Ag/Mo(110) (single adatom, 1.5% biaxial tensile strain) / r²SCAN+rVV10 (remark: not checked against measurements) / adatom migration barrier for hopping in the most favourable direction: 0.190 eV
a single Pt adatom on bare ZrN(100) / RPBE (remark: the same calculation in r2SCAN+rVV10 missed its lab check on barriers; the program warned about an electronic state) / adatom migration barrier for hopping in the most favourable direction: 0.336 eV
lone Cu adatom on 3% biaxially compressed Ti(0001) / DFT-PBEsol (remark: not checked against measurements; the program warned about an electronic state; the clean slab's structure differs between functionals) / adatom migration barrier for hopping in the most favourable direction: 0.049 eV
single W adatom on the Ta(110) surface whose outermost layer is one-quarter Pt / RPBE (remark: not checked against measurements; the added element's arrangement is assumed) / adatom migration barrier for hopping in the most favourable direction: 1.544 eV / energy barrier for the exchange mechanism with a surface atom: 1.041 eV
lone Ti adatom on bare wurtzite ZnO(10-10) / r²SCAN+rVV10 (remark: this method missed its lab check on barriers; the adatom is metastable, as it's lower once it enters or rearranges the surface; it may sink or react before it hops; may depend on the cell and k-mesh) / adatom migration barrier for hopping in the most favourable direction: 1.006 eV
a single Sb adatom on W(110) / DFT-PBEsol (remark: the same calculation in r2SCAN+rVV10 missed its lab check on barriers) / adatom migration barrier for hopping in the most favourable direction: 0.655 eV
single Sb adatom on monolayer MoTe2 / DFT-PBEsol (remark: the same calculation in r2SCAN+rVV10 missed its lab check on barriers; the search for paths was incomplete) / adatom migration barrier for hopping in the most favourable direction: 0.179 eV
Ti/Ru(0001) (single adatom, 3% biaxial tensile strain) / DFT-PBEsol (remark: not checked against measurements) / adatom migration barrier for hopping in the most favourable direction: 0.370 eV